Calculated properties

HSE06 gives N on O's site next to a vacancy of O in MgO (Fm-3m) (charge 0, spin 1/2, about C2v symmetry, nucleus: Mg with 5 O at 2.02 to 2.10 Å, 3.12 Å from the atom with the most spin, mean of 2 alike) (remark: the isotropic part lacks core polarization) a smallest-magnitude principal value of the ²⁵Mg hyperfine tensor of -10.8 MHz, a ²⁵Mg principal hyperfine coupling constant of intermediate magnitude of -10.8 MHz and a ²⁵Mg principal hyperfine coupling constant of largest magnitude of -15.1 MHz.